First-principles data

compound & case & functional & remark & result \\
\hline
clean Ir(111) & C atom (in C2H5; bonded to 2 H and C, and to Ir of the surface) of reacted ZnEt2 (split into C2H5Zn (on Ir) and C2H5 (on Ir)), adsorbed at an areal density of 0.98/nm² & r2SCAN ΔSCF on r2SCAN+rVV10 geometries & its lab check passed, but had no case like this; other products may be lower & core-level C 1s binding energy (from the Fermi level, calibrated to one measured line) 282.85 eV \\
reaction 1/2 IrSi(s) + Ir(CH2CHCH2)3(g) → 1/2 Ir3Si(s) + 21/4 C(s) + 15/4 CH4(g) & - & optB88-vdW//rev-vdW-DF2 & this method missed its lab check, putting depositions too far uphill & electronic reaction energy -5.66 eV; reaction free energy with each gas at 1 bar (200 °C) -7.38 eV; reaction free energy with each gas at 1 bar (300 °C) -7.70 eV; reaction free energy with each gas at 1 bar (400 °C) -8.02 eV \\
gas-phase dissociative attachment (e + SnCl(NH$_{2}$) → NH$_{2}$⁻ + SnCl) & - & r2SCAN-D4//ωB97X-D3(BJ) & not checked against measurements & thermochemical threshold energy at 0 K 2.61 eV \\
low-density amorphous InGaZnO$_{4}$ (5.24 g/cm³) & O atom (bonded to 1 Ga and 3 Zn; to 1 Ga and 2 Zn without the defect; 3.20 Å from the defect) at an O vacancy holding two H (charge 0; as two H on metals; the missing O was bonded to 2 Ga and 2 Zn; nearest metals Ga at 1.8 Å, Zn at 2.1 Å, Ga at 2.7 Å, Zn at 2.7 Å and Zn at 3.6 Å) & HSE06 on r2SCAN geometries & such values missed their lab check; a learned potential made the glass; includes a lasting rearrangement of the glass & quadrupole coupling C_Q of ¹⁷O -2.86 MHz \\
substrate-free HfO$_{2}$ film 8 cation layers thick, cut parallel to the (011) plane of the monoclinic P21/c crystal & 1 HCl adsorbed on each surface per 37 Å² cell & r2SCAN+rVV10 & not checked against measurements; sensitive to the arrangement of H; the k-mesh can miss a band edge & ionisation energy (mean of both faces) 7.99 eV; electron affinity (mean of both faces) 3.30 eV; theoretical band gap (counting any surface states) 4.7 eV \\
entrance-channel complex of the gas-phase TaI$_{5}$ + BH$_{3}$ → TaHI$_{4}$ + BH$_{2}$I exchange reaction & singlet state & ωB97X-D3(BJ) & - & B-I distance (bond that the reaction forms) 2.48 Å; B-I Mayer bond order (bond that the reaction forms) 0.48 \\
an adlayer of NH on Si/Ti-terminated Ti5Si3(0001) & 1.44 nm² cell & rev-vdW-DF2 & the surface itself rearranges; the program warned about an electronic state & work function (12.5 per nm²) 2.80 eV; mean Bader charge per adsorbate (12.5 per nm²) -1.32 e; work function (14.6 per nm²) 2.72 eV; mean Bader charge per adsorbate (14.6 per nm²) -1.35 e \\
a-SiO$_{2}$ (4.1 OH/nm²) & reaction O-H* + Ru(EtCp)2 → O-Ru(EtCp)* + EtCpH (Ru(EtCp)2 = bis(ethylcyclopentadienyl)ruthenium) at a full inhibitor layer of (diethylamino)trimethylsilane (bound by SiMe3(NEt2) + H* → SiC3H9* + C4H11N; 2.8 per nm²), A = 1.45 nm², P = 10 Pa & transition-state theory on optB88-vdW//r2SCAN+rVV10 & not checked against measurements; from a constrained structure, not a true saddle; one patch of a glass that a learned potential made; the slab has a lower form; with estimated vibrations & log10 of the rate constant of the reaction from the adsorbed state in s⁻¹ (250 °C) -41.4 \\